Computed values

GePd5 (space group C2/m, No. 12) was studied in DFT-r2SCAN, where its lattice parameter along the a axis equals 5.535 angstrom, its lattice parameter b equals 7.718 angstrom, its cell length c equals 8.477 angstrom, its ρ_calc equals 11.20 g cm⁻³, its mean nearest-neighbour distance equals 2.502 angstrom and its lattice parameter β (conventional cell) equals 98.04 deg.

Within DFT-HSE06, Co2Ni5PdPt (space group Cm, No. 8) (remark: doubtful: the cell isn't fully relaxed) is found to have a net magnetic moment μ of 1.1 Bohr magnetons per atom.

Within vdW-DF2, CoIr3Ni3Ru5 (space group Imm2, No. 44) (remark: doubtful: it includes the strain energy of another functional's geometry) is found to have a mixing energy relative to Ru5Ir6Co and Ru5Ni6Co in the Immm structure of 3.187 meV/atom.

Co replacing Pd (CoPd) in PPdRu (space group F-43m, No. 216) (1 in 8) was studied in DFT-r2SCAN, where its lattice parameter along the a axis equals 5.534 angstrom, its avg. dopant–NN distance (4 neighbors) equals 2.270 angstrom and its relative variation of the volume per atom equals -1.468 %.

The (100) surface of CsCaMnCl6 (space group C2) (6.9 Å film) was studied in DFT-HSE06, where its net magnetic moment μ equals 0.4 Bohr magnetons per atom.

Within DFT-PBEsol, Ca3MnO6Zn (space group R-3c, No. 167) (remark: not the ground state) is found to have a calculated largest gap near EF of 1.552 eV and a calculated HOMO-LUMO gap of 1.552 eV.

Mo2Co5Rh (space group Amm2) was studied in DFT-PBEsol, where its net magnetic moment μ equals 0.2 Bohr magnetons per atom.

Within DFT (LDA), the (010) surface of Ga4AlP3Sb2 (space group Cm) (6.1 Å film) is found to have an ionization potential (IP) of 5.3 eV.

Within DFT-PBEsol, Ga replacing Pt (GaPt) in Cr3Si-type Mo3Pt (1 in 8) is found to have an energy of substitution of -0.3 eV.

A neutral Cl vacancy (Vac_Cl) in Cl6KV (space group F-43m, No. 216) (32-atom cell) was studied in DFT-r2SCAN, where its mean radial displacement of the defect's first coordination shell (positive outward) equals 0.321 angstrom and its maximum host-atom displacement equals 0.321 angstrom.

C2Ge3Si3 (space group Pm, No. 6) was studied in DFT-r2SCAN, where its R(589 nm) equals 36.98 %, its index of refraction at 589 nm equals 4.013, its extinction coefficient κ (λ = 589 nm) equals 0.584, its index of refraction at 193 nm equals 1.521 and its extinction coefficient κ (λ = 193 nm) equals 2.891.

Within DFT-r2SCAN, Hf8Mo3Pb4W (space group I4/mmm, No. 139) is found to have a N(E) within ~0.4 eV of EF of 0.460 states/eV per atom and a mixing energy relative to Hf2MoPb and Hf2WPb in the P4/mmm structure of -0.285 meV/atom.

P replacing Se (PSe) (next to 3 Pd) in a sheet of PdSe3Sn (1 in 12) was studied in TM, where its workfunction equals 5.2 eV.

Within DFT-HSE06, a neutral Zr vacancy (VZr) (14-fold site) in AgIn3Zr5 (space group P63/mcm, No. 193) (36-atom cell, from the pure elements) (remark: doubtful: it includes the strain energy of another functional's geometry) is found to have a formation energy E_f of 2.6 eV.

The (100) surface of CaWO4 (space group I41/amd) (7.4 Å film) was studied in DFT-PBEsol, where its calculated min. direct gap equals 4.574 eV.

Within DFT-r2SCAN, Si replacing S (SiS) in PtS (space group P42/mmc, No. 131) (1 in 16) is found to have an energy of substitution of 2.0 eV.